[HISS] a Ge dangling bond (backed by two Si and one Ge) with N in place of the Ge near the interface of SiO2 on relaxed Si0.5Ge0.5(001), 0.5 Å into the Si0.5Ge0.5 from interface 2 (remark: one site in one model; the same calculation in HSE06 missed its lab check): (0/-1) charge transition level above the VBM of Si₀.₅Ge₀.₅ = 1.08 eV